First-principles data

* CsLiBi2O6 (R3): DFT-PBEsol volume 14.9 Å³ per atom
* LiLaCdP2 (Pmmm): DFT (LDA) volume 18.6 Å³ per atom